rhombohedral BiInF6 (R-3) | r2SCAN | cell volume per atom 16.5 Å³/atom
rhombohedral Sn7SSe5Te (R3m), on the lattice of Ge7SSe5Te | PBEsol | D(E) averaged from about 0.4 eV below to about 0.4 eV above EF 0.162 states/eV per atom